Calculated properties

wurtzite aluminum nitride, H_{N}, net charge +2 e by r²SCAN => H-Al bond length (3 nearest Al atoms) 2.01 Å, radial force constant kr between H and each of its 3 nearest Al neighbours -0.7 eV/Å², d(H–Al) for the 4th nearest Al atom 2.75 Å, H–Al stretching force constant for the 4th nearest Al atom -0.7 eV/Å²